DFT results

Calculations on interstitial H in Pd2ZnAl in Fm-3m with r2SCAN yield a Δμ_tot of the cell upon incorporation of a single H atom of 0.00 μB.
Calculations on CuZn10InS12 in P31m, #157 with r²SCANh yield an E_f of -0.94 eV atom⁻¹.
With r²SCAN+rVV10, we obtain for Cs2NaInCl6 in Fm-3m a V/N of 28.6 Å³ per atom.
Calculations on Cs2SrF4 in I4/mmm, #139 with revTPSS yield a magnetization M of 0.00 μ_B/atom.
Calculations on a (210)-oriented surface of LaCo2Al9 in I4_1/amd, #141 (NM calculation) with r2SCAN yield a specific surface energy of 1.28 J/m^2.
With r2SCAN, we obtain for Ca2MgMoO6 in P2_1/c, #14 an E_f of -2.89 eV atom⁻¹.
With r2SCAN, we obtain for a (001)-oriented surface of V13S16 in P-1, #2 an ionization potential of 5.20 eV.
With r2SCAN, we obtain for the (102) surface of Hf2CuZnGe2 in Pmc21 a hydrogen adsorption energy calculated with the r²SCAN functional of -0.39 eV.
With r2SCAN, we obtain for VP2O7 in Fdd2, #43 a magnetization M of 0.00 μ_B/atom.
With r2SCAN, we obtain for the (10-2) surface of Cs2BaSiO4 in P21/c a specific surface energy of 0.43 J/m^2.
Calculations on CoAl2 in Fm-3m with r2SCAN yield a magnetization M of 0.00 μ_B/atom.
Calculations on a (100)-oriented surface of BaCu3PaSe5 in C2/m, #12 with r2SCAN yield an ionization potential of 2.86 eV.